First-principles data

Formula  Symmetry  System  Method  Remark  Formation energy [eV per atom]  observed
triclinic gallium scandium aluminum oxide (Ga4Sc3AlO12)  P1, #1  -  DFT (PBEsol)  -  -2.65  -
orthorhombic ordered Sn0.5Ge0.5Se  Pmc2_1, #26  two-dimensional structure, 1L nanosheet  DFT-LDA  doubtful: it includes the strain energy of another functional's geometry  -0.17  -
cubic zirconium dodecaboride  Fm-3m, #225  -  DFT (PBE)  doubtful: it includes the strain energy of another functional's geometry  -0.22  -
trigonal HfSTe  P3m1, #156  -  vdW-DF-C09  -  -1.31  -
monoclinic Ag2As2S3Se3  Cm, #8  -  DFT (PBE)  -  0.00  -
GeSn3Si2N8  Pm  -  PET-OMat-S (machine-learned potential)  -  -0.19  -
monoclinic Bi2InSbTe6  Pm, #6  -  PET-OMAD-S+D3(BJ) (machine-learned potential)  -  -0.20  -
monoclinic Ru-Cu-Al compound RuCuAl4  P2_1/m, #11  -  DFT (PBEsol)  -  -0.23  -
WCrSi4  C2/m  -  rev-vdW-DF2  doubtful: it includes the strain energy of another functional's geometry  -0.30  -
monoclinic hafnium tungsten oxide (HfW3O8)  C2/m, #12  -  LAK  doubtful: it includes the strain energy of another functional's geometry  -2.36  -
monoclinic hafnium vanadium selenide (Hf2VSe6)  C2/m, #12  -  PBE+D3(BJ)  -  -1.07  -
tetragonal HfN2OTi2  I4mm, #107  -  SevenNet-0 (machine-learned potential)  -  -1.99  -
wurtzite gallium(III) arsenide  P6_3mc, #186  -  DFT (PBEsol)  doubtful: it includes the strain energy of another functional's geometry  -0.29  GaAs (F-43m): formation enthalpy -17 kcal/mol, or -0.369 eV/atom (298 K)
monoclinic ordered Sn0.25Si0.75O2  C2, #5  -  PW91  -  -2.36  -
rhombohedral BiSeTeTl  R3m, #160  -  DFT (PBEsol)  -  -0.34  -
monoclinic Mo2S3Se3W  Cm, #8  two-dimensional structure, 1L nanosheet  optB88-vdW  doubtful: it includes the strain energy of another functional's geometry  -0.74  -
Au2BrCl  I41md  -  DFT (PBE)  -  -0.22  -
tetragonal ordered InP0.5Sb0.5  P-4m2, #115  -  PBEsol+D3(BJ)  -  -0.03  -
ordered Hf0.5Zr0.5Se3  -  two-dimensional structure  DFT (PBE)  -  -1.07  -
monoclinic Al3As2GaP2  Pm, #6  -  PBE+D3  -  -0.53  -
cubic ordered Al0.75In0.25Sb  P-43m, #215  -  MACE-MPA-0 (machine-learned potential)  -  -0.15  -
rhombohedral Fe-Co compound Fe3Co2  R-3m, #166  -  BLYP  doubtful: it includes the strain energy of another functional's geometry  -0.02  -
rhombohedral magnesium mercury zinc sulfide (MgHg3Zn4S8)  R3m, #160  -  optB88-vdW  doubtful: it includes the strain energy of another functional's geometry  -0.73  -
orthorhombic ordered Ge0.5Si0.5O2  Cmmm, #65  -  r²SCAN+D3(BJ)-ATM  -  -2.37  -